Calculated properties

r2SCAN+rVV10 run on Cu(111) (clean surface), reaction Ru(EtCp)2 → Ru(EtCp)* + EtCp* (Ru(EtCp)2 = bis(ethylcyclopentadienyl)ruthenium) at a full inhibitor layer of benzotriazole (bound by benzotriazole → C6H4N3* + ½ H2; 4.7 per nm²), 1.48 nm² of surface per supercell (remark: not checked against measurements; a surface atom is drawn up, over an unknown barrier; from a constrained structure, not a true saddle) finished: saddle-point energy relative to the isolated reactants = 4.01 eV, activation energy E_a referenced to the adsorbed state = 4.63 eV, inhibitor-induced shift in transition-state energy (inhibited minus uninhibited surface, each at its best site) = 4.15 eV
optB88-vdW//r2SCAN+rVV10 run on amorphous HfO2 with 6.7 OH per nm², reaction [I]* + Hf(NMe2)4 → NMe2* + [I]Hf(NMe2)3 (Hf(NMe2)4 = tetrakis(dimethylamido)hafnium) at a full inhibitor layer of iodoethane (bound by EtI → C2H5* + I*; 1.7 per nm²), 1.19 nm² cell (remark: not checked against measurements; from a constrained structure, not a true saddle; one patch of a glass that a learned potential made; the constraint may raise the top) finished: saddle-point energy relative to the isolated reactants = -0.63 eV